## InGe2SbTe6 (#146), temperature: 600, bands: hse06, carriers: holes, doping: 19
strained cells' levels (r²SCAN, without spin-orbit coupling) results
hole deformation potential: 2.1 eV

## ZrPtBe (#62)
r²SCAN, for the best-conducting or the mean polarisation results
remark: above a zero of ε1 at 0.89 eV that is too damped to count
lowest plasmon energy (best-conducting or mean polarization): 17.76 eV